{"formula": "thermal-mode ALD Ru on Ru(10-15) (precursor: Ru(1,3-CHD)(CO)3, co-reactant: NH3)", "case": "doses: 10 Pa for 2 s then 100 Pa for 10 s, with 5 s purges, chd: 1,3-cyclohexadiene", "xc": "a mean-field microkinetic model on RPBE//rev-vdW-DF2 (worse than guessing on published processes)", "remark": "this model missed its lab check; every site acts as a step edge in the model; the precursor already loosens a ligand as it lands; the model has no sink for the precursor's carbon, so any that stays limits growth; unlimited, CVD-like growth from an endless supply of gas", "net Ru loading per cycle at T = 400 °C [atoms/nm²]": 1300}